Q: What does LDA give for I_{Cl} (9-fold site) in ordered Ba0.5Sr0.5FCl [Imma] (sublattice concentration 1/8) (remark: doubtful: it includes the strain energy of another functional's geometry)?
A: The ΔE_sub is 1.51 eV.

Task: estimate the LDA result for ordered In0.2Ga0.2Al0.6As [R3m].
Answer: calculated bandgap energy 0.18 eV

Task: estimate the PBE result for O6Pb2SnZr [Fm-3m].
Answer: maximum zone-centre vibrational frequency of the computational cell 780.8 cm^-1

Q: What does revTPSS give for a (100)-oriented ordered PbS0.8Se0.2 surface [C2/m] (12.3 Å slab)?
A: The IP is 4.83 eV.

Q: What does HSEsol give for a freestanding sheet of ordered WSe1.5S0.5 (remark: doubtful)?
A: The EA is 3.26 eV.

Q: What does r2SCAN give for Cl_{Te} in sphalerite-type cadmium(II) telluride (sublattice concentration 1/16) (remark: doubtful)?
A: The calculated largest eigenvalue gap in the neighborhood of the Fermi level is 1.027 eV.
When undoped CdTe (zinc blende, F-43m) is measured, the band gap is 1.5 eV.

Q: What does PBE give for ordered In0.5Ga0.5S [Pmn2_1]?
A: The hole conductivity effective mass (directional harmonic mean) is 0.487 m₀.

Q: What does PBE give for Si_{B} in cubic boron monophosphide (sublattice concentration 1/27)?
A: The a-axis lattice constant is 4.576 Å, the average distance from the dopant site to its 4 nearest neighbors is 2.175 Å and the change in cell volume per atom is 1.817 %.

Q: What does PBE give for a freestanding sheet of Ge2IN [Pmn2_1] (1L nanosheet) (remark: doubtful: it includes the strain energy of another functional's geometry)?
A: The formation energy is 0.13 eV atom⁻¹.

Q: What does LDA give for BiSbSnTe4 [C2/m] (remark: doubtful: it includes the strain energy of another functional's geometry)?
A: The formation energy is -0.18 eV atom⁻¹.

Task: estimate the HSE06@PBE result for AlAs2In2P [Cm].
Answer: calculated lowest direct bandgap 1.564 eV

Q: What does MACE-MPA-0 (machine-learned potential) give for ordered ScTa0.5Nb0.5O4 [Cm]?
A: The V/N is 13.1 Å3/atom.

Q: What does r2SCAN give for a (001)-oriented Al4Ni3 surface [C2/m] (4.6 Å slab)?
A: The E_vac − E_F is 4.47 eV.

Q: What does AM05 give for ordered GaAl0.5In0.5O3 [R3]?
A: The electron effective mass is 0.25 m₀.

Task: estimate the PET-OMAD-S (machine-learned potential) result for TaNb3C2N2 [I4/mmm].
Answer: formation energy -0.91 eV atom⁻¹

Q: What does r2SCAN give for a (111)-oriented IrSn2 surface [Fm-3m] (7.3 Å slab)?
A: The N(E) within ~0.2 eV of E_F is 0.499 states/eV per atom.